Crystal & Space group & Case & Method & Result \\
\hline
Cd1 Se1 Te4 Zn4 & Imm2 & V$_\text{Te}$ defect, Wyckoff 4d, x = 0, y = 0.1, z = 0.28, most favourable chemical potentials for this defect & r²SCAN+rVV10 with HSE06 band edges & formation energy at the VBM for charge state +2 0.61 eV; formation energy at the VBM for charge state +1 1.71 eV; formation energy at the VBM for charge state 0 2.06 eV; formation energy at the VBM for charge state -1 3.88 eV; formation energy at the VBM for charge state -2 5.25 eV \\
SrIn2O4 & Pnma & (100) surface, ending in Sr over O, from the bulk band edges & DFT-HSE06 & electron affinity (EA) 1.84 eV \\